Computed values

Formula & Space group & Method & Remark & Result \\
\hline
monoclinic GaIn3P2Sb2 & C2/m, No. 12 & r²SCAN+SOC & - & computed band gap 0.00 eV \\
triclinic AlGaCdSTe3 & P1, No. 1 & r²SCAN & - & electron effective mass 0.20 m_e \\
hexagonal SnInPd & P6_3mc, No. 186 & r²SCAN & - & resistivity from phonons at 300 K (in the basal plane) 12.22 μΩ cm; resistivity from phonons at 300 K (along c) 20.50 μΩ cm; electron-phonon coupling constant λ 0.500; electrons' mean free path at 300 K 8.939 nm \\
rhombohedral Mg2Mn3STe4 & R3m, No. 160 & PBEsol & not the ground state & volume 29.3 Å³/atom \\